Computed values

At the PBE0-D3(BJ)//ωB97X-D3(BJ) level, the gas-phase dissociative electron attachment e⁻ + TMCTS → C3H13O4Si4⁻ (SMILES C[SiH]1O[SiH]O[SiH](C)O[SiH](C)O1) + CH3 (parent molecule: 2,4,6,8-tetramethylcyclotetrasiloxane) (remark: not checked against measurements) shows a 0 K thermochemical threshold energy of 2.44 eV.

At the TASK level, an S vacancy near the interface of amorphous SiO2 on monolayer MoS2 (1.5 Å into the monolayer MoS2 from interface 1) (remark: one site in one model; one charge is only metastable; the same calculation in HSE06 missed its lab check) shows a thermodynamic charge transition level ε(+1/0) relative to the valence band maximum of monolayer MoS₂ of -0.15 eV.